Calculated properties

Formula & Symmetry & Case & Functional & Remark & Result \\
\hline
GeH4 adsorbed on Si(111), with one CH3 on each top Si atom & - & coverage 0.87 per nm², intact & r2SCAN+rVV10 & - & Bader charge on the adsorbate (net, positive for electron loss) 0.00 e; adsorption-induced vacuum level shift 0.01 eV \\
O adatom on Ag(110) & - & - & r2SCAN+rVV10 & this method missed its lab check on barriers & activation energy for adatom hopping along the easiest direction 0.145 eV; surface migration energy by the hopping mechanism, second easiest direction 0.653 eV \\
Al1 N1 & - & substitutional Sr impurity at the Al site (Sr_{Al}), net spin 1 μB at charge 0 and 0 μB at charge -1 & HSE06 & the carrier changes its orbital on the way; such barriers missed their lab check, and real ones can be far lower & hole capture barrier from Marcus theory (initial charge state -1) 0.08 eV \\
the aqueous cleavage of the Si-H bond of SiH(OH)2-H by water & - & 3 further explicit waters, in pure water, associative path & ωB97M-V/SMD//B3LYP-D4 & this method missed its lab check & gas-phase electronic energy term in the Gibbs free energy barrier ΔG‡ at 25 °C 41.1 kJ mol⁻¹; implicit-solvent correction to the activation free energy at 25 °C 16.6 kJ mol⁻¹; zero-point correction to the Gibbs free energy barrier at 25 °C 1.6 kJ mol⁻¹; thermal enthalpy contribution to ΔG‡ at 25 °C -4.6 kJ mol⁻¹; −TΔS contribution to ΔG‡ at 25 °C 48.8 kJ mol⁻¹ \\
O interstitial near the amorphous HfO2/amorphous InGaZnO4 interface & - & 6.9 Å into the amorphous InGaZnO4 from interface 2, bonded to 1 In + 1 O + 1 Zn at charge 0, bonded to 1 Ga + 3 Zn at charge -2 & r2SCAN & one site in one model; a metastable level in HSE06; the glass itself may hold the carrier; includes a wider rearrangement of the stack; the defect moves or rebonds away from this site; not converged with the cell's size; its depth differs with its charge; the same calculation in HSE06 missed its lab check & (-1/-2) charge transition level above the VBM of amorphous InGaZnO4 0.15 eV \\
non-crystalline In–Ga–Zn oxide with [In]:[Ga]:[Zn] = 1:3:2 & - & Zn atom (with a share of the trapped electrons; neighbours O at 1.94, 1.99 and 2.08 Å; nearest metal Zn at 2.43 Å; 4.3 Å from the defect) at an O vacancy holding one H (charge -1; as H on metal; the missing O was bonded to 2 Ga and 2 Zn; nearest metals Ga at 1.8 Å, Zn at 2.2 Å, Ga at 2.4 Å, Zn at 3.3 Å and Ga at 3.6 Å) & r2SCAN & such values missed their lab check; a learned potential made the glass; metals trap two of the electrons, and in HSE06 such forms are almost never as stable as charge +1; the sign means little, as η is near 1 & C_Q (e²qQ/h) of ⁶⁷Zn -14.5 MHz; quadrupolar asymmetry 0.83 \\
Si0.75Ge0.25(001) channel strained to Si with HfO2/SiO2 as gate dielectric & - & Si atom (bonded to 3 Si at 2.35 to 2.41 Å; 2.2 Å from the defect's centre; 7.3 Å into the Si0.75Ge0.25 from the Si0.75Ge0.25/SiO2 interface at the channel's lower face) at a Si vacancy (charge -1; spin moment 1 μB; 7.3 Å into the Si0.75Ge0.25 from the Si0.75Ge0.25/SiO2 interface at the channel's upper face) in a stack & r2SCAN ΔSCF on HSE06 geometries & atoms' shifts narrowly missed their lab check; one small model of the interface; the alloy is an ordered stand-in; the mean of any spin-split line; includes a move of the unpaired electrons, which photoemission may not show; the frozen core made Si's shifts 12% too large in test molecules & Si 2p core-level shift (CLS) referenced to the same atom in the defect-free cell -0.89 eV \\
amorphous gallium zinc oxide with an atomic Ga:Zn ratio of 1:1 & - & Zn atom (bonded to 4 O; 3.87 Å from the defect) at an O vacancy (charge 0; the missing O was bonded to 2 Ga and 1 Zn; nearest metals Ga at 1.5 Å, Ga at 1.7 Å, Zn at 2.5 Å, Ga at 3.5 Å and Ga at 3.8 Å) & LAK on r2SCAN geometries & such values missed their lab check; a learned potential made the glass & C_Q (e²qQ/h) of ⁶⁷Zn 26.5 MHz \\
Zr–O cleavage reaction ZrF3–OSi(OH)3 + HF + H3O⁺ in water (zirconium silicate cluster model) & - & 3 further explicit waters, etchant at 1 mol/L, its parts already together, a path on which the metal first binds the new group & B3LYP-D4/C-PCM & this method missed its lab check; the metal has fewer neighbors than in many solids, so may react far more easily than its film; the metal may hold too few waters; ωB97M-V's barriers on metals are below measured ones; forms with a further bridge, which can be much lower, were left out & free energy difference at 25 °C between the two points that fix the ωB97M-V barrier (upper minus lower) 40.5 kJ mol⁻¹ \\
amorphous InGaZnO4 surface at a coverage of 6.9 OH per nm² & - & N atom (bonded to 2 C and Zr, and to Ga of the surface; N-C 1.47 to 1.48 Å, N-Zr 2.26 Å, N-surface Ga 2.07 Å) of intact adsorbed ZrCp(NMe2)3, coverage 0.86 per nm² & PBEsol ΔSCF on r2SCAN+rVV10 geometries & not checked against measurements; one small patch, and a learned potential made the glass; the surface is metastable, as it has a lower form; at best metastable, as a reacted form is lower & N 1s core-level shift (CLS) vs. gas-phase CpZr(NMe2)3 N bonded to 2 C and Zr, mean of 3 alike atoms 0.88 eV \\
vapor-phase conversion of IrCl(CO)2 and N2O to IrOCl(CO)2 and N2 via oxygen transfer & - & - & PW6B95-D3(BJ)//ωB97X-D3(BJ) & the same calculation in ωB97M-V missed its lab check on transition metals' reaction enthalpies; a ground state's spin is unsure; strong spin-orbit coupling is left out & ΔH_rxn at 298 K -60.4 kJ mol⁻¹ \\
clean hexagonal La2O3(0001) & - & ordered monolayer of the amine C12H27N (R-NH2 → RNH2*, R = dodecyl), 4.99 molecules per nm², 2 per cell & optB88-vdW on rev-vdW-DF2 geometries & this kind of calculation missed its lab check; such changes were mostly too negative & coating-induced vacuum level shift without band bending -1.42 eV \\
BP (F-43m) with Si on 1.56% of the B sites (6.7×10²⁰ cm⁻³) & - & periodic array of neutral dopants, at the undoped r2SCAN lattice, no spin-orbit coupling & HSE06 on r2SCAN geometries & not checked against measurements & free-electron count per dopant 1; computed intrinsic band gap of the host material 1.963 eV \\
Mo(NH3)(PF3)* dissociation to Mo(PF3)* + NH3* on β-Mo2N(001) (Mo/N termination) & - & - & RPBE//rev-vdW-DF2 & this method puts whole depositions too far uphill; the program warned about an electronic state & ΔrE for separately adsorbed species -0.07 eV \\
gas-phase abstraction Ru(η4-C4H6)(η6-C6H5Et) + NH2 → Ru(cyclo[C(CH2CH2)CHCHCHCHCH])(CH2CHCHCH2) + NH3 & - & PhEt: ethylbenzene & transition-state theory with Eckart tunneling on ωB97M-V//ωB97X-D3(BJ) & not checked against measurements & decadic logarithm of the reaction rate constant in cm³ per molecule per second at 100 °C in the high-pressure limit -17.6; decadic logarithm of the reaction rate constant in cm³ per molecule per second at 200 °C in the high-pressure limit -17.0; decadic logarithm of the reaction rate constant in cm³ per molecule per second at 300 °C in the high-pressure limit -16.5; decadic logarithm of the reaction rate constant in cm³ per molecule per second at 400 °C in the high-pressure limit -16.0 \\
zircon (ZrSiO4) & - & substitutional Mo impurity at the Si site (Mo_{Si}) & r2SCAN with HSE06 band edges & a charge may not be stable; the carriers may be the host's own & lower end of the stable charge-state range -4 e \\
dissociation of adsorbed AlF2 into AlF* and F* on Al-terminated ZrAl3(110) (D0₂₃ structure) & - & - & r2SCAN+rVV10//rev-vdW-DF2 & the same calculation in rev-vdW-DF2 missed its lab check & activation energy (Ea) relative to the adsorbed reactant state 0.66 eV \\
(10-10) surface of LaCl3 & - & reaction La(C2H5)* + Cl* + C2H6(g) → La(C2H5)2* + HCl(g) at a top La atom (originally bonded to 8 Cl), 1.96 nm² cell & r2SCAN+rVV10 & not checked against measurements & energy change on ligand uptake 2.96 eV \\
N1 Ta1 & P-62m, no. 189 & magnesium impurity atoms dissolved, rich limits set by the pure elements or spontaneous vacancies, ignoring other compounds & r2SCAN & not checked against measurements; may not be converged with the cell's size; this route is in doubt & equilibrium Ea for interstitial diffusion from the ground-state site, Ta-rich 10.20 eV; equilibrium Ea for interstitial diffusion from the ground-state site, N-rich 12.90 eV \\
out-diffusion of boron at the (100) face of rhodium & - & 1.7 B atoms/nm², from its most stable site 2.15 to 4.3 Å deep to that up to 2.15 Å deep & RPBE + harmonic transition-state theory on rescaled rev-vdW-DF2 geometries and vibrations & not checked against measurements & log10 k (k in s⁻¹) at 200 °C -5.8; log10 k (k in s⁻¹) at 300 °C -2.5; log10 k (k in s⁻¹) at 400 °C -0.1 \\
rs-MgO (16-f.u. supercell, 6 Mg replaced with Be) & - & one quasi-random cell, stress-free, space group P1, pseudocubic axes a ≤ b ≤ c & LDA & not checked against measurements; the rock-salt cell is probably only metastable; the rock-salt cell is far from its ideal form; includes local shifts around the defects & mean Mg polar displacement ⟨ua⟩ 0.000 angstrom; site-averaged Mg polar displacement δb 0.060 angstrom; mean Mg polar displacement along the c axis 0.055 angstrom; P_ionic from formal oxidation states 17.6 μC cm⁻² \\
the gas-phase reaction CH2CCHCHCHCCH → CH2CCCHCHCCH + H & - & - & r2SCAN+rVV10//PBE0-D3(BJ) & not checked against measurements & enthalpy of reaction at 298 K 326.8 kJ mol⁻¹ \\
aqueous Si–Ge oxidation reaction between H2O2 and the SiH2(GeH3)–GeH3 molecular cluster model of SiGe & - & 4 further explicit waters, etchant at 1 mol/L, one-step oxidation & B3LYP-D4/C-PCM & this method missed its lab check; ωB97M-V's barriers for Ge and SiGe are far above those from measured etch rates & free energy difference at 25 °C between the two points that fix the ωB97M-V barrier (upper minus lower) 121.3 kJ mol⁻¹ \\
amorphous In-Zn oxide (In:Zn = 1:2) & - & Zn atom (bonded to 4 O; 2.41 Å from the defect) at two interstitial H from a split H2 (charge 0; as one H on metal and a hydroxyl; the metals nearest to either H are Zn at 1.6 Å, Zn at 2.4 Å, Zn at 2.4 Å, Zn at 2.5 Å and In at 2.6 Å) & HSE06 on r2SCAN geometries & such values missed their lab check; a learned potential made the glass & C_Q (e²qQ/h) of ⁶⁷Zn 19.8 MHz \\
interstitial B at the coincidence interface of B20 CoSi(001) with Ta-terminated WC-type TaN(0001) & - & one solute atom per 1.54 nm², matched at 8:21 surface cells, rotated by 0°, TaN strained by -0.5% and -1.5% & r2SCAN & this method missed its lab check; an idealized interface, with no sites tried inside the TaN; r2SCAN probably overstates its magnetism; the host has moments that may be an artifact; the interface was relaxed in a higher electronic state; the conductor would break within itself first & change in ideal work of separation per segregant atom, Rice-Wang thermodynamic model, segregant on the CoSi fracture surface (negative if embrittling) 0.69 eV; segregation-induced change in W_sep per unit area (solute staying on the CoSi fracture surface) 0.07 J m⁻² \\
interfacial P at coincident Ru(0001)/TiN(001) & - & one solute atom per 1.01 nm², matched at 16:11 surface cells, rotated by 4.3°, TiN strained by 3.1% and -0.2% & r2SCAN & not checked against measurements; an idealized interface, with no sites tried inside the TiN & surface segregation energy E_seg^surf relative to substitution in bulk Ru, solute on the TiN fracture surface (negative if bound) -0.50 eV \\
reaction [TeO(H3SiO4)(OH)4]⁻(aq) ⇌ [TeO2(H3SiO4)(OH)3]²⁻(aq) + H⁺(aq) & - & ligand, in any protonation state: silicate & ωB97M-V/SMD//B3LYP-D4 with 12 explicit outer waters plus a DLPNO-CCSD(T) correction found without them & the same calculation in ωB97M-V/SMD missed its lab check; the method's mean absolute error on like measurements is 1.9 log units & acidity constant pK_a at 25 °C 6.6 \\
Au adatom on W(100) & - & - & RPBE & the same calculation in r2SCAN+rVV10 missed its lab check on metal adatoms & adatom binding energy relative to the free atom (negative = bound) -3.531 eV \\
C1 Ta2 & P-3m1, no. 164 & Zr diffusion via vacancies, on Ta's site, paired with a vacancy of Ta, rich limits set by the pure elements or spontaneous vacancies, ignoring other compounds & PBEsol on r2SCAN geometries & the same calculation in r2SCAN missed its lab check; diffusion in real samples may be far faster & activation energy of diffusion with equilibrium vacancies, Ta-rich 8.82 eV; activation energy of diffusion with equilibrium vacancies, C-rich 7.82 eV \\
reaction SiHCl3* → SiHCl2* + Cl* on Co/Si-terminated CoSi(100) precovered with 8.5 Cl per nm² & - & 1.17 nm² cell & RPBE//rev-vdW-DF2 & not checked against measurements; the surface itself rearranges; the layer rearranges into a higher form than its reference, and a lower one may exist & ΔrE for separately adsorbed species 3.57 eV \\
(111) surface of TiN with a full NH overlayer where the next nitrogen layer would lie & - & C atom (in C2H5Zn; bonded to 3 H and C) of the adsorbed product of the step N-H* + ZnEt2 → N-ZnEt* + C2H6, coverage 1.08 per nm² & r2SCAN on r2SCAN+rVV10 geometries & an idealized termination; the product may have lower forms; the hole is probably overscreened in this small cell & Bader charge on core-ionised C, counting the hole's positive charge -1.15 e; extra electrons in the adsorbate's Bader volumes with the core hole relative to the ground state (overestimate of charge transfer) 0.51 \\
tetragonal SrTiO3 & I4/mcm, no. 140 & substitutional Co impurity at the Ti site (Co_{Ti}), net spin 1 μB at charge 0 and 2 μB at charge -1, in a metastable form at charge -1 & r2SCAN & the spin is unsure; a lower electronic state was found; depends on the cell's size; may include a distortion of the host itself; such values missed their lab check & Franck–Condon shift dFC in charge state 0, from the geometry of charge state -1 0.91 eV; Huang–Rhys factor S for relaxation in charge state 0 from the geometry of charge state -1 22; ħω_eff, charge state q = 0, along the 0/-1 configuration coordinate 32 meV; Franck–Condon shift dFC in charge state -1, from the geometry of charge state 0 0.96 eV; Huang–Rhys factor S for relaxation in charge state -1 from the geometry of charge state 0 22; ħω_eff, charge state q = -1, along the 0/-1 configuration coordinate 35 meV \\